DFT results

Q: What does DFT (r2SCAN) give for diffusion of Ga-site Ca via Ga vacancies in GaN (path: the lowest for long-range travel within one plane, charge -4) (remark: the pair may not be bound; a rival form or path lies close; not checked against measurements)?
A: The migration barrier at a hydrostatic volumetric strain of -1.5% is 2.114 eV, the migration barrier at a hydrostatic volumetric strain of +1.5% is 2.213 eV, the Em at -2% biaxial (001) in-plane strain is 2.084 eV, the Em at +2% biaxial (001) in-plane strain is 2.227 eV, the activation energy for migration in the most favorable orientation, uniaxially stressed along [100] to -1% strain is 2.047 eV and the activation energy for migration in the most favorable orientation, uniaxially stressed along [100] to +1% strain is 2.101 eV.

Q: What does DFT (r2SCAN) give for diffusion of interstitial Cu in 3C-SiC (F-43m) (path: the lowest for long-range travel, charge +1) (remark: not checked against measurements)?
A: The migration barrier at a hydrostatic volumetric strain of -1.5% is 1.746 eV, the migration barrier at a hydrostatic volumetric strain of +1.5% is 1.665 eV, the lowest migration barrier over all orientations under -2% biaxial strain in the (001) plane is 1.770 eV, the lowest migration barrier over all orientations under +2% biaxial strain in the (001) plane is 1.621 eV, the activation energy for migration in the most favorable orientation, uniaxially stressed along [110] to -1% strain is 1.688 eV and the activation energy for migration in the most favorable orientation, uniaxially stressed along [110] to +1% strain is 1.655 eV.